Simulation summary

At the PBEsol level, CaZn₂In [#225] shows a direction-averaged Drude plasma frequency of 6.752 eV, a ⟨ρλ⟩ (orientational average) of 11.89 10⁻¹⁶ Ω m², a Hill-averaged Poisson ratio of 0.290, a longitudinal sound velocity vl (polycrystalline) of 3.771 km/s, a transverse sound velocity vt of the polycrystalline aggregate of 2.050 km/s and a ΘD (elastic) of 252.0 K.

At the MACE-MPA-0 (machine-learned potential) level, WB2 [Pmmn] shows a formation energy of -0.33 eV per atom.